First-principles data

Co4B6O13 (space group I-43m), neutral Cu interstitial, 46-atom cell, from the pure elements by DFT (r2SCAN) (remark: not the ground state) -> ΔE_f 2.51 eV
ordered W₀.₈Mo₀.₂ (space group I4/m), neutral antisite W on the Mo sublattice, W-rich environment, 25 atoms per supercell by DFT-PBEsol -> ΔE_f 0.01 eV
Mn₄FeGe₃ (space group P3̄1m), neutral Mn vacancy defect (8-fold site), 32-atom simulation cell, with respect to the elemental phases by DFT (r2SCAN) -> ΔE_f 1.15 eV
La₂Pt₃InGe₄ (space group P4̄m2), neutral Ge vacancy defect (site 3 of 3), 30-atom simulation cell, with respect to the elemental phases by DFT-PBEsol -> ΔE_f 1.26 eV
InAl₅N₄P₂ (space group Cm), neutral O interstitial, 36-atom simulation cell, with respect to the elemental phases by optB88-vdW (remark: doubtful: it includes the strain energy of another functional's geometry) -> ΔE_f -1.84 eV
SrMg₁₁Ni (space group C2/m), neutral antisite Mg on the Ni sublattice, 52-atom simulation cell, with respect to the elemental phases by DFT-PBEsol -> ΔE_f 0.06 eV
Y₆In₂O (space group Fm3̄m), neutral In vacancy defect, 36-atom simulation cell, with respect to the elemental phases by DFT-PBEsol (remark: doubtful) -> ΔE_f 3.92 eV
Hf3Sn2Se5Te5 (space group P1), neutral Hf vacancy (site 3 of 3), 30-atom cell, from the pure elements by rVV10 (remark: doubtful: the cell, or its vacuum, may be too small for this result) -> ΔE_f 3.84 eV
Mo12PtSi3 (space group Pmmm), neutral Mo vacancy (site 5 of 5), 32-atom cell, from the pure elements by PET-OMAD-S (machine-learned potential) -> ΔE_f 2.74 eV
Au₂Zn₂In (space group I4/mmm), neutral antisite Au on the Zn sublattice, 25-atom simulation cell, with respect to the elemental phases by DFT-PBEsol -> ΔE_f 0.24 eV
ordered LiCl₀.₅Br₀.₅ (space group P4̄m2), neutral Cl vacancy defect, 32-atom simulation cell, with respect to the elemental phases by PBEsol+D3(BJ) (remark: doubtful: it includes the strain energy of another functional's geometry) -> ΔE_f 5.11 eV
Sr₃Ti₂SnO₉ (space group P3̄m1), neutral antisite Sn on the Ti sublattice, 30-atom simulation cell, with respect to the elemental phases by hybrid DFT (HSE06) (remark: doubtful: it includes the strain energy of another functional's geometry) -> ΔE_f 5.33 eV